First-principles data

transition-state theory on HSE06-D3(BJ)//r2SCAN+rVV10 predicts that the reaction C3H9OSi* + H* → C3H10OSi at a full inhibitor layer of (dimethylamino)trimethylsilane (bound by SiMe3(NMe2) + H* → SiC3H9* + C2H7N; 2.8 per nm²) on amorphous SiO2 surface bearing 4.1 OH groups per nm² (1.45 nm² of surface per supercell) (remark: r2SCAN+rVV10 missed its lab check on layers' densities and losses; one patch of a glass that a learned potential made; the slab has a lower form; with estimated vibrations) has a k_B T² d ln k_des/dT for the gaseous product at 250 °C of 0.63 eV and a log10 of the desorption rate constant of the gaseous product in s⁻¹ at 250 °C of 11.3.